First-principles data

crystal & system & functional & remark & Gibbs energy of the fourth transition state relative to the separated reactants (2 H transfers, 25 °C) [kJ/mol] & Gibbs energy of the fourth intermediate relative to the separated reactants (adduct, 25 °C) [kJ/mol] & Gibbs energy of the fifth transition state relative to the separated reactants (Si-N breaks, 25 °C) [kJ/mol] & Gibbs energy of the product complex relative to the separated reactants (25 °C) [kJ/mol] \\
\hline
Si–N bond cleavage in the silicon nitride cluster model Si(NH$_{2}$)$_{2}$(OH)-NHSiH$_{3}$ by HF with acetic acid in aqueous solution & associative route in 1 M pre-associated etchant with 3 extra explicit solvent waters & PBE0-D3(BJ)/SMD//B3LYP-D4 & this method missed its lab check & -9.0 & -77.2 & -54.0 & -93.6 \\